Computed values

Formula & Symmetry & Functional & Lattice vibrational free energy at 50 K [meV/atom] & Lattice vibrational free energy at 100 K [meV/atom] & Lattice vibrational free energy at 200 K [meV/atom] & Lattice vibrational free energy at 298 K [meV/atom] & Lattice vibrational free energy at 600 K [meV/atom] & Lattice vibrational free energy at 1000 K [meV/atom] \\
\hline
Ir$_{2}$Si & Pnma & r2SCAN meta-GGA & 36 & 33 & 16 & -11 & -136 & -360 \\
Mn(H$_{2}$PO$_{4}$)$_{2}$·2H$_{2}$O & P2$_{1}$/c & r²SCAN+U+rVV10 & 172 & 171 & 164 & 153 & 96 & -22 \\
SmZrF$_{7}$ & P2$_{1}$/c & r2SCAN meta-GGA & 48 & 45 & 31 & 8 & -103 & -308 \\
LiAlSi & F-43m & r2SCAN meta-GGA & 55 & 54 & 46 & 30 & -59 & -235 \\